{"compound": "Ag1 Mg1 Sc1 Zr1", "space_group": "P4mm", "method": "r²SCAN", "ħω_p [eV]": 3.79, "root-mean-square Fermi velocity [×10⁵ m/s]": 3.80, "electrical resistivity times electron MFP [×10⁻¹⁶ Ω m²]": 14.8, "min. plasma freq. [eV]": 3.01, "ħω_p (max) [eV]": 4.13, "ρλ along the most favorable axis [×10⁻¹⁶ Ω m²]": 12.4}